First-principles data

tetragonal Co1 Pt6 Zn1 (P4/mmm)
functional: r2SCAN meta-GGA
net magnetization: 0.38 μB/atom

tetragonal Co1 Pd4 Pt5 (P4/mmm)
functional: r2SCAN meta-GGA
net magnetization: 0.50 μB/atom

triclinic C22H30N12NiO8 (P-1)
functional: r2SCAN+rVV10
net magnetization: 0.03 μB/atom

Bi4CrS7 (C2/m)
functional: r2SCAN meta-GGA
net magnetization: 0.33 μB/atom

orthorhombic Ir1 Se5 Y7 (Cmc21)
functional: r2SCAN+rVV10
net magnetization: 0.03 μB/atom

triclinic Cs1 Mo1 O8 V2 (P-1)
functional: r2SCAN+U
net magnetization: 0.00 μB/atom

monoclinic Cs3 Rb2 S6 U1 (C2/m)
functional: r2SCAN+rVV10
net magnetization: 0.08 μB/atom

tetragonal Ge1 O4 V1 (I41md)
functional: r2SCAN+U
net magnetization: 0.00 μB/atom

monoclinic Cu1 Na2 O7 P2 (P21/c)
functional: r2SCAN meta-GGA
net magnetization: 0.08 μB/atom

cubic Mn4 S8 Zn1 (F-43m)
functional: r2SCAN meta-GGA
net magnetization: 1.08 μB/atom

tetragonal Cr5 Mo4 (I4/mmm)
functional: r2SCAN meta-GGA
net magnetization: 0.00 μB/atom

Mn2Pd4Pt3 (C2/m)
functional: r2SCAN meta-GGA
net magnetization: 0.00 μB/atom

Cs2Pu2F7 (Cmmm)
functional: r2SCAN+U
net magnetization: 1.00 μB/atom

MgMnSiO5 (P-1)
functional: r2SCAN+U
net magnetization: 0.00 μB/atom

KZrVF7 (Pnna)
functional: r2SCAN+U
net magnetization: 0.30 μB/atom

ScCo6Al5 (Cmmm)
functional: r2SCAN meta-GGA
net magnetization: 0.00 μB/atom

monoclinic Mn2 Rb3 Se4 (C2/c)
functional: r2SCAN+rVV10
net magnetization: 0.00 μB/atom

monoclinic Ac2 Ga1 Si1 (P21/m)
functional: r2SCAN meta-GGA
net magnetization: 0.00 μB/atom

tetragonal Co1 Pt15 Zn4 (P4/mmm)
functional: r2SCAN meta-GGA
net magnetization: 0.00 μB/atom

NiPO4 (P21/c)
functional: r2SCAN+U
net magnetization: 0.00 μB/atom

monoclinic Br8 Fe2 Y1 (Cm)
functional: r2SCAN+U+rVV10
net magnetization: 0.00 μB/atom

tetragonal Cr1 Ga3 Pt12 (P4/mmm)
functional: r2SCAN meta-GGA
net magnetization: 0.00 μB/atom

tetragonal Al1 Co2 Fe2 Ga1 Ni2 (P-4m2)
functional: r2SCAN meta-GGA
net magnetization: 1.34 μB/atom

orthorhombic Al4 Mn3 Pd1 (Pmmm)
functional: r2SCAN meta-GGA
net magnetization: 0.00 μB/atom